Simulation summary

Compound  Space group  Theory  Calculated smallest direct gap [eV]
AgScO₂  P6₃/mmc, No. 194  PBEsol  2.722
CdAs₂O₆  P3̄1m, No. 162  HSE06@PBE  4.280